Within DFT (PBEsol), UPd4Sn in F-43m is found to have an enthalpy of formation of -0.36 eV atom⁻¹.
Rh2Pd7 in Fmmm was studied in HSE06 hybrid DFT, where its calculated Eg equals 0.00 eV.
Within TASK, Y2ScHf3Ir6 in Immm is found to have a density of states N(E) averaged over approximately EF ± 0.4 eV of 0.546 states/eV per atom.
Hf4SnC2As in P-6m2 was studied in DFT (PBEsol), where its volume equals 16.2 Å^3/atom.